{"compound": "rhombohedral BiScO₃", "space_group": "R3c", "system": "on the lattice of BiFeO3", "method": "HSEsol", "calculated band gap Eg [eV]": 4.04}